Calculated properties

crystal	space group	case	theory	remark	result
Y-Ni-Sn compound Y2Ni2Sn	-	(010) surface slab, approximately 11 Å thick, with Au on the outermost Ni sites	rMS-RPBEl	-	density of states within about 0.2 eV of the Fermi energy 0.757 states/eV per atom
Zr2PtGe (zirconium platinum germanide)	P21/m, monoclinic	(100) surface, 10.2 Å thick film	hybrid DFT (HSE06)	-	computed VBM–CBM gap 0.0 eV
YCu2BiO2Se2	P4mm	Br substituting for Se (site 1 of 2), 1 in 8	DFT (r2SCAN)	doubtful: the cell, or its vacuum, may be too small for this result	⟨d_NN⟩ (dopant site, 4-fold coordination) 3.293 Å; relative change in mean atomic volume 3.654 %
Pb2HgS3 (lead mercury sulfide)	C2/m, monoclinic	(100) surface, 12.0 Å thick film	HISS+SOC	-	conduction band minimum below the vacuum level 3.5 eV
Si8CGe7	Pmm2, orthorhombic	neutral Si vacancy defect (site 2 of 6), 32-atom cell, μ_i = μ_i(pure element)	SevenNet-l3i5 (machine-learned potential)	-	formation energy E_f 1.4 eV
SrRh6Sb3As	P-6m2, hexagonal	Ru-on-Rh substitution (11-fold site), 1 out of 18	WC	-	density of states within about 0.4 eV of the Fermi energy 0.483 states/eV per atom
B7N4P3	Imm2, orthorhombic	C-on-N substitution (site 3 of 4), 12.5% C doping	DFT (r2SCAN)	-	length of lattice vector a 2.816 Å; cell length b 2.854 Å; c-axis lattice parameter 28.64 Å; ⟨d_NN⟩ (dopant site, 4-fold coordination) 1.653 Å; relative change in mean atomic volume 0.230 %
MgCu2Zn4	I4/mmm	(101) surface, 7.7 Å film	DFT (PBEsol)	-	work function Φ 4.5 eV
Hf-Ti-Mo-Co compound HfTiMoCo	F-43m, cubic	(110) surface, 8.8 Å thick film	rev-vdW-DF2	-	density of states within about 0.2 eV of the Fermi energy 1.186 states/eV per atom
Sc-Zr-Rh compound Sc5ZrRh4	P4/mmm, tetragonal	(110) surface, 9.0 Å thick film	hybrid DFT (HSE06)	doubtful: it includes the strain energy of another functional's geometry	γ_surf 1.6 J/m²
Al4Si	I4/m	(101) surface, 13.5 Å film	DFT (r2SCAN)	-	⟨d_NN⟩ 2.711 Å; slab thickness between the outermost nuclei 12.37 Å; shortest nearest-neighbor distance 2.675 Å
Na3TeH	Pm-3m	As substituting for Te, 1 in 8	r²SCAN+rVV10	-	total magnetization of the cell 1 Bohr magnetons; maximum local spin moment 0.606 Bohr magnetons